Computed values

With r²SCAN, we obtain for the neutral point defect Vac_Sb (site 5 of 5) in ordered In0.875Al0.125As0.375Sb0.625 in P3m1 (48-atom supercell, elemental reference states) (remark: doubtful) an energy of formation of 2.37 eV.